Simulation summary

a calculation of effective masses (r²SCAN on HSE06's structure, without spin-orbit coupling) predicts that ClO₂Tl₅ (No. 6) has an average effective mass of holes of 0.40 mₑ, a conduction-band density of states effective mass of 0.51 mₑ, a lightest principal electron mass of 0.18 mₑ, an effective electron mass mn* in the direction of largest mass of 3.23 mₑ, an interband spacing to the next-higher band at the electron band edge of 0.24 eV and a m*_DOS,h of 0.87 mₑ.

r²SCAN+rVV10, averaged at 300 K gives ilmenite-type NiMnO3 (R-3) an average effective mass of holes of 7.03 mₑ.

r²SCAN, averaged at 300 K gives Sr2MgMoO6 (I4/m) an average effective mass of holes of 2.18 mₑ.

r²SCAN+rVV10, averaged at 300 K gives PbBr2 (Pnnm) an average effective mass of holes of 1.02 mₑ.